According to Boltzmann equation in PET-OMat, on a structure that the potential relaxed and DFT didn't, with Nd's mass set to 244, tetragonal NbNdO4 (space group I4_1/a, No. 88) (temperature: 300, grain: 20, mass of: Nd, mass: 244.0) has a mean lattice thermal conductivity at 300 K by the Boltzmann equation in a learned potential, with one element's mass changed of 3.60 W/(m K), a lattice thermal conductivity in its best direction at 300 K by the Boltzmann equation in a learned potential, with one element's mass changed of 3.95 W/(m K), a lattice thermal conductivity in its worst direction at 300 K by the Boltzmann equation in a learned potential, with one element's mass changed of 2.91 W/(m K), a ratio of the best direction's lattice thermal conductivity to the worst's at 300 K by the Boltzmann equation in a learned potential, with one element's mass changed of 1.35, a mean lattice thermal conductivity with one isotope of each element at 300 K by the Boltzmann equation in a learned potential, with one element's mass changed of 3.62 W/(m K) and a mean width of the phonons, as a share of their frequency, at 300 K by the Boltzmann equation in a learned potential, with one element's mass changed of 2.68 %. According to PBE0, HfSnO4 (space group Cmmm) has a computed band gap of 4.9 eV. At the rev-vdW-DF2 level, hexagonal GeTi2 (space group P6_3/mmc, No. 194) shows a density of 6.02 g/cm³, an energy above competing phases of 47 meV/atom and a states at Fermi level of 0.26 per eV per atom. At the r2SCANh level, cubic MgS (space group F-43m, No. 216) shows a computed band gap of 4.7 eV.